Calculated properties

Calculations on the etch step (*Ge)3GeH + CF2(g) → (*Ge)2GeH-CF2-*Ge (CF2 inserting into the Ge-Ge back bond) on Ge(111) surface with each topmost Ge atom bonded to one H atom (1.25 nm² cell) with r2SCAN+rVV10 (remark: this method missed its lab check on barriers) yield a ΔE‡ relative to the adsorbed reactants of 0.66 eV, a transition-state energy relative to the separated reactants of 0.51 eV, a reverse barrier of 1.50 eV and a largest energy rise from any state to a later one on the reaction profile (overall barrier) of 0.66 eV.
With ωB97M-V//r2SCAN+rVV10 with a CCSD(T) cluster correction, we obtain for the reaction N-H* + SiMe3(NHSiMe3) → N-SiMe3* + SiMe3(NH2) (first ligand exchange) on β-Si3N4(0001) with 6.0 NH2 and 6.0 NH per nm² (1.50 nm² cell) (remark: r2SCAN+rVV10 missed its lab check on barriers) a forward reaction barrier from the adsorbed state of 2.19 eV, a transition-state energy relative to the separated reactants of 1.50 eV, a reverse reaction barrier relative to the adsorbed product state of 2.23 eV and an overall activation energy, largest rise from any state to a later one, with desorption included of 2.19 eV.
Calculations on the reaction O-H* + AlHMe2 → O-AlMe2* + H2 (first ligand exchange) on α-cristobalite SiO2(101) with 4.9 single silanols per nm² (1.63 nm² cell) with HSE06-D3(BJ)//r2SCAN+rVV10 with a ωB97M-V cluster correction (remark: r2SCAN+rVV10 missed its lab check on barriers) yield a barrier height ΔE‡ referenced to the adsorbed reactant state of 0.75 eV, a transition-state energy relative to the separated reactants of -0.59 eV and a reverse barrier height measured from the adsorbed product state of 1.61 eV.
With r2SCAN+rVV10, we obtain for the reaction O-H* + Mo(PhEt)2 → O-Mo(PhEt)(PhEt·H)* (Mo(PhEt)2 = bis(ethylbenzene)molybdenum) at a full inhibitor layer of ethanol (bound by EtOH + OH* → C2H5O* + H2O; 5.4 per nm²) on amorphous Al2O3 with 7.2 OH/nm² (1.11 nm² cell) (remark: not checked against measurements; a spectator ligand has slipped on or left its metal; crowded by its periodic images; from a constrained structure, not a true saddle; one patch of a glass that a learned potential made; the slab has a lower form) a transition-state energy relative to the adsorbed state of 3.36 eV.
With rev-vdW-DF2//r2SCAN+rVV10, we obtain for the reaction O-H* + HfI4 → O-HfI3* + HI on a-WO3 with 4.1 OH/nm² (W native oxide model) (1.46 nm² cell) (remark: r2SCAN+rVV10 missed its lab check on barriers; one patch of a glass that a learned potential made) a transition-state energy relative to the adsorbed state of 0.59 eV and a transition-state energy relative to the separated reactants of -0.48 eV.
With HSE06-D3(BJ)//r2SCAN+rVV10, we obtain for the reaction Si-H* + PH3 → Si-PH2* + H2 on Si(100)-(2×1), with one H on each dimer atom (1.18 nm² cell) (remark: r2SCAN+rVV10 missed its lab check on barriers) a transition-state energy relative to the adsorbed state of 2.16 eV and a transition-state energy relative to the separated reactants of 1.85 eV.
With HSE06-D3(BJ)//r2SCAN+rVV10, we obtain for the reaction As (second layer) + Si (top layer) → As (top layer) + Si (second layer) (direct exchange between the top two layers; the two bonded atoms swap places directly, with no adatom or vacancy to help) on bare Si(001)-(2×1) surface, biaxial strain +1.5% (2.44 nm² cell) (remark: not checked against measurements; a bare dimer is flat rather than buckled in some state; its electronic state is in doubt; on this stretched face a flat dimer may be lower) a forward reaction barrier, E_a,fwd of 1.23 eV and a reverse barrier of 2.05 eV.
Calculations on the reaction SiH2Cl2(g) → SiH2Cl* + Cl* (dissociative adsorption) at the two atoms of one dimer (bare Si and bare Si) on H-terminated Si0.5Ge0.5(001)-(2×1) apart from the reaction site, pseudomorphically strained to Si (−2.0%) (2.36 nm² cell) with rev-vdW-DF2//r2SCAN+rVV10 (remark: r2SCAN+rVV10 missed its lab check on barriers; one random arrangement of the alloy) yield a forward reaction barrier from the adsorbed state of 0.12 eV, a transition-state energy relative to the separated reactants of -0.25 eV, a reverse barrier of 1.90 eV and a maximum uphill energy along the reaction pathway, from any state to any later one of 0.12 eV.
Calculations on the reaction Hf(NMe2)3* → Hf(NMe2)2* + NMe2* (further dissociation; following Hf(NMe2)4 → Hf(NMe2)3* + NMe2*; the grafted Hf is bonded to three O of the surface) on bare monoclinic HfO2(-111) (1.31 nm² cell) with HSE06-D3(BJ)//r2SCAN+rVV10 (remark: not checked against measurements) yield a forward reaction barrier, E_a,fwd of 1.84 eV and a reverse barrier of 0.49 eV.
With optB88-vdW//r2SCAN+rVV10, we obtain for the reaction Ru(C6H6)(chd) → Ru(chd)* + C6H6* (Ru(C6H6)(chd) = (benzene)(1,3-cyclohexadiene)ruthenium) at a full inhibitor layer of aniline (bound by aniline → C6H6N* + ½ H2; 4.5 per nm²), less one molecule per cell, on TiN(100) (clean surface) (1.78 nm² cell) (remark: not checked against measurements; from a constrained structure, not a true saddle; its electronic state is in doubt) a transition-state energy relative to the adsorbed state of 3.09 eV.
With RPBE//r2SCAN+rVV10, we obtain for the reaction MoCp2H2 → MoH2(C5H5)* + C5H5* (MoCp2H2 = bis(cyclopentadienyl)dihydridomolybdenum) on pristine Pt(111) (1.07 nm² cell) (remark: r2SCAN+rVV10 missed its lab check on barriers; a higher saddle may lie on the way; its electronic state is in doubt; the adsorbed molecule has a nearly broken bond; the path was followed in a higher electronic state) a transition-state energy relative to the adsorbed state of 0.31 eV.
Calculations on the reaction N-H* + Ru(PhEt)(Et-chd) → N-Ru(Et-chd)(PhEt·H)* (Ru(PhEt)(Et-chd) = (1-ethyl-1,4-cyclohexadiene)(ethylbenzene)ruthenium) on AlN(0001) slab in which three of every four top aluminum atoms carry NH2 and the fourth carries NH3 (1.00 nm² cell) with optB88-vdW//r2SCAN+rVV10 (remark: r2SCAN+rVV10 missed its lab check on barriers; a lower path may exist; crowded by its periodic images; the polar slab has an unscreened field) yield a transition-state energy relative to the adsorbed state of 3.02 eV and a transition-state energy relative to the separated reactants of 1.86 eV.